CuNi3O4 (Fmmm, #69) | LDA (remark: doubtful: it includes the strain energy of another functional's geometry) | energy of mixing from CuO and NiO in the P42/mmc structure 3.316 meV/atom
Cu3NiO4 (Fmmm, #69) | PBEsol (remark: doubtful) | energy of mixing from CuO and NiO in the P42/mmc structure 1.598 meV/atom